First-principles data

SrAg3Al2 (P6/mmm) / GGA-PBEsol / bulk modulus 77 GPa
RuNb₂ (I4/mmm) / MACE-MPA-0 (machine-learned potential) / bulk modulus 227 GPa
Mg₆Hg₄S₂TeSe₇ (Pm) / MACE-MPA-0 (machine-learned potential) / bulk modulus 42 GPa
MnMgRbCsF₆ (Pmmm) / SevenNet-0+D3(BJ) (machine-learned potential) / bulk modulus 61 GPa
NiPd7Cu2Ag2 (P1) / MACE-MPA-0 (machine-learned potential) / bulk modulus 134 GPa
BeMg₃Po₄ (P-43m) / PET-MAD-S 1.6 (machine-learned potential) / bulk modulus 34 GPa
Ge₃As₂P (C2/m) / rVV10 / bulk modulus 37 GPa
YLaNa₂TeS₃ (Pm) / GGA-PBEsol / bulk modulus 39 GPa